Simulation summary

- YAl3S6 [P4/ncc]: r²SCAN+rVV10 total magnetic moment per atom 0.00 Bohr magnetons per atom
- monoclinic MnN₄VZn₃ [#4]: DFT-r2SCAN (remark: the magnetic order is undecided) maximum atomic magnetic moment μ_max 3.43 Bohr magnetons, saturation magnetic polarisation Js 0.43 T, magnitude of the spin polarisation P at the Fermi energy 79 %, lowest energy among non-FM spin configurations, referenced to FM 0.0 meV per magnetic atom
- monoclinic AgAs₃Ni₃ [#10]: r²SCAN+rVV10 formation enthalpy -0.22 eV per atom
- rhombohedral CoNb [#166]: DFT-r2SCAN (remark: the magnetic order is undecided) maximum atomic magnetic moment μ_max 1.91 Bohr magnetons, saturation magnetic polarisation Js 0.27 T, magnitude of the spin polarisation P at the Fermi energy 14 %, lowest energy among non-FM spin configurations, referenced to FM -7.4 meV per magnetic atom
- GeSiSe4 [P2221]: r²SCAN+rVV10 formation enthalpy -0.40 eV per atom
- tetragonal AlFe₄SiTa₂ [#123]: DFT-r2SCAN theoretical density 10.56 g/cm³, energy relative to the most stable decomposition products 67 meV per atom, E_coh 5.64 eV per atom, total DOS at the Fermi energy 0.32 per eV per atom
- tetragonal FeLaO₅Sn [#129]: r²SCAN+U+rVV10 maximum atomic magnetic moment μ_max 3.71 Bohr magnetons, saturation magnetic polarisation Js 0.00 T, lowest energy among non-FM spin configurations, referenced to FM -110 meV per magnetic atom
- 4H-NbSe₂ [#187]: r²SCAN+rVV10 formation enthalpy -1.01 eV per atom
- MoS2 [P63/mmc]: r²SCAN+D4 formation enthalpy -0.98 eV per atom [experiment: formation enthalpy -276.1 kJ/mol (single crystal, 298 K)]
- SrTiInSi2 [Cmcm]: DFT-r2SCAN V/N 22.0 Å³/atom
- orthorhombic GeHf₆V₂ [#38]: DFT-r2SCAN theoretical density 11.60 g/cm³, energy relative to the most stable decomposition products 88 meV per atom, E_coh 5.86 eV per atom, total DOS at the Fermi energy 0.65 per eV per atom
- hexagonal HgP₂ [#194]: DFT-HSE06 calculated Eg (direct) 0.51 eV, calculated fundamental gap including spin–orbit effects 0.34 eV